Computed values

Calculations on Co(iPr-amd)2 adsorbed on Al/Co-terminated CoAl(110) (iPr-amd: N,N'-diisopropylacetamidinate) with rev-vdW-DF2 (remark: the program warned about an electronic state) yield a zero-point energy change on adsorption of -0.06 eV, a net Bader charge on the adsorbate of -0.87 e, a work function change on adsorption (one adsorbate per 1.6 nm²) of -1.34 eV and a highest harmonic wavenumber of the adsorbate of 3023 cm-1. Calculations on As on Ga's site in wurtzite GaN in P63mc (neutral) with GGA-PBEsol yield a distance from As to N (the 3 nearest N) of 1.97 Å, a stretching force constant between As and N (the 3 nearest N) of 7.5 eV/Å², a distance from As to N (the 4th nearest N) of 2.63 Å and a stretching force constant between As and N (the 4th nearest N) of 0.1 eV/Å².